compound, space group, system, theory, theoretical electronic band gap [eV]
ordered W₀.₂₅Mo₀.₇₅STe, P6̄m2, "[112̄0], [11̄00] shear strain component = +2.25%", HSE06+D3(BJ), 0.0